Calculated properties

| crystal | symmetry | functional | K_0 [GPa] |
|---|---|---|---|
| NaNbSiO5 | P21/c | r²SCAN | 91 |